| compound | symmetry | case | method | remark | computed band gap E_g [eV] |
|---|---|---|---|---|---|
| double perovskite MgPb2TeO6 | Fm-3m | +0.75% biaxial strain in the (001) plane | AM05 | - | 2.57 |
| Tl4Ga4SSe7 | P3m1 | at 2 GPa | PBE+D3(BJ) | doubtful: the gap is so narrow that the bands may be crossed or inverted | 0.04 |